Calculated properties

a-HfO2 with an OH site density of 6.7 sites/nm², reaction HfCl4 → HfCl3* + Cl* at a full inhibitor layer of imidazole (bound by imidazole + OH* → C3H3N2* + H2O; 3.3 per nm²), 1.19 nm² cell, gas at 10 Pa; transition-state theory on rev-vdW-DF2//r²SCAN+rVV10 (remark: not checked against measurements; from a constrained structure, not a true saddle; one patch of a glass that a learned potential made; the product can fall back, so it assumes a further step that takes 1 s; with estimated vibrations); log10 of net reaction events per site per second at 150 °C, disregarding competing reactions -5.9; log10 of net reaction events per site per second at 250 °C, disregarding competing reactions -4.5; log10 of net reaction events per site per second at 350 °C, disregarding competing reactions -3.7
clean Cu(111), tetrakis(dimethylamido)hafnium adsorbed on a full inhibitor layer of butanoic acid (bound by nPrCOOH → C4H7O2* + ½ H2; 6.1 per nm²), 1.48 nm² cell; rev-vdW-DF2//r²SCAN+rVV10 (remark: not checked against measurements); molecular adsorption energy (negative if bound) -0.51 eV
amorphous Al2O3 with 7.2 OH per nm², reaction MoCl5 → MoCl4* + Cl* at a full inhibitor layer of octylphosphonic acid (bound by OctPO3H2 → OctPO3H2*; 4.5 per nm²), less one molecule per cell,, 1.11 nm² cell; r²SCAN+rVV10 (remark: not checked against measurements; a product has no bond to the surface, and might desorb; a surface atom is drawn up, over an unknown barrier; one patch of a glass that a learned potential made; the reference layer relaxed to a lower form; the slab has a lower form); reaction energy from the separated reactants to the adsorbed products -1.23 eV
amorphous MoO3 with 4.1 OH per nm² (a model of molybdenum's native oxide), MoCl5 adsorbed on a full inhibitor layer of pyridine (bound by pyridine → C5H4N* + H*; 2.0 per nm²), less one molecule per cell,, 1.46 nm² cell; HSE06-D3(BJ)//r²SCAN+rVV10 (remark: not checked against measurements; its electronic state is in doubt; one patch of a glass that a learned potential made); molecular adsorption energy (negative if bound) -1.92 eV
Ge(100)-(2×1), with one H on each dimer atom, reaction PH2(tBu) → PH2* + tBu* (PH2(tBu) = (tert-butyl)phosphine), 1.28 nm² cell, gas at 10 Pa; transition-state theory on HSE06-D3(BJ)//r²SCAN+rVV10 (remark: r2SCAN+rVV10 missed its lab check on sticking probabilities; a higher saddle may lie on the way; a lower path may exist; with estimated vibrations); log10 k_fwd (k_fwd in s⁻¹, adsorbed reactant) at 250 °C -19.6
clean TiN(100), reaction [C4H9S]* + AlHMe2 → Me* + [C4H9S]AlHMe (AlHMe2 = hydridodimethylaluminium) at a full inhibitor layer of butanethiol (bound by BuSH → C4H9S* + ½ H2; 5.6 per nm²), 1.78 nm² cell, gas at 10 Pa; transition-state theory on optB88-vdW//r²SCAN+rVV10 (remark: not checked against measurements; from a constrained structure, not a true saddle; its electronic state is in doubt; other bonds change too; the reference layer relaxed to a lower form; the top may be a constrained point on the way into the layer; with estimated vibrations); Arrhenius activation energy at 250 °C, relative to the adsorbed state 1.29 eV; log10 k_fwd (k_fwd in s⁻¹, adsorbed reactant) at 250 °C -0.4
Si0.5Ge0.5(100)-(2×1) with the dangling bond of each dimer atom saturated by one H, reaction Ge-H* + RuCp2 → Ge-Ru(C5H5)* + CpH (RuCp2 = bis(cyclopentadienyl)ruthenium), 1.22 nm² cell; r²SCAN+rVV10 (remark: one random arrangement of the alloy); final-state (FS) bond length of the new Ru–Ge bond 2.30 Å
SiOCH, modeled as methylated amorphous SiO2 with 2.8 Si-CH3 and 1.4 OH per nm², bis(1-dimethylamino-2-propoxo)copper adsorbed on a full inhibitor layer of (dimethylamino)trimethylsilane (bound by SiMe3(NMe2) + H* → SiC3H9* + C2H7N; 0.7 per nm²), 1.45 nm² cell; transition-state theory on ωB97M-V//r²SCAN+rVV10 (remark: not checked against measurements; one patch of a glass that a learned potential made; the slab may have a lower form; with estimated vibrations); k_B T² d ln k_des/dT for molecular desorption at 250 °C 0.89 eV; decadic logarithm of the molecular desorption rate constant in s⁻¹ at 150 °C 8.5; decadic logarithm of the molecular desorption rate constant in s⁻¹ at 250 °C 10.5; decadic logarithm of the molecular desorption rate constant in s⁻¹ at 350 °C 11.9
clean Co(0001), reaction Ru(acac)2(CO)2 → Ru(acac)2(CO)* + CO* (Ru(acac)2(CO)2 = bis(acetylacetonato)dicarbonylruthenium), 1.47 nm² cell, gas at 10 Pa; transition-state theory on rev-vdW-DF2//r²SCAN+rVV10 (remark: this method missed its lab check on sticking probabilities; crowded by its periodic images; the adsorbed molecule has a nearly broken bond; with estimated vibrations); log10 k_fwd (k_fwd in s⁻¹, adsorbed reactant) at 250 °C 7.4
Ru(0001) with 1 ML of H in fcc hollow sites, tricarbonyl(trimethylenemethane)ruthenium adsorbed, 1.01 nm² cell, gas at 10 Pa; transition-state theory on r²SCAN+rVV10 (remark: not checked against measurements; another reaction may be faster); log10 θ_mol,eq (fractional, non-reactive) at 250 °C -8.5
clean Mo(110), reaction [CHO2]* + Mo(CO)6 → [CHO2]Mo(CO)5* + CO at a full inhibitor layer of HCOOH (bound by HCOOH → CHO2* + ½ H2; 7.2 per nm²), less one molecule per cell,, 1.54 nm² cell, gas at 10 Pa; transition-state theory on optB88-vdW//r²SCAN+rVV10 (remark: not checked against measurements; with estimated vibrations); log10 of net reaction events per site per second at 150 °C, disregarding competing reactions -12.3; log10 of net reaction events per site per second at 250 °C, disregarding competing reactions -10.7; log10 of net reaction events per site per second at 350 °C, disregarding competing reactions -9.5
non-crystalline Si3N4 with 4.3 surface NH2 and 4.3 surface NH per square nanometer, reaction Ru(tmm)(CO)3 → Ru(tmm)(CO)2* + CO (Ru(tmm)(CO)3 = tricarbonyl(trimethylenemethane)ruthenium) at a full inhibitor layer of pinacolborane (bound by HBpin + H* → BC6H12O2* + H2; 1.7 per nm²), less one molecule per cell,, 1.16 nm² cell, gas at 10 Pa; transition-state theory on optB88-vdW//r²SCAN+rVV10 (remark: not checked against measurements; an unconfirmed saddle; its edge-sharing tetrahedra may be unusually reactive; one patch of a glass that a learned potential made; the slab has a lower form; with estimated vibrations); Arrhenius activation energy at 250 °C, relative to the adsorbed state 1.55 eV; log10 k_fwd (k_fwd in s⁻¹, adsorbed reactant) at 250 °C -1.3; log10 of the back-reaction rate constant in s⁻¹ at 250 °C 4.3; base-10 logarithm of the reactive sticking coefficient, 250 °C -10.6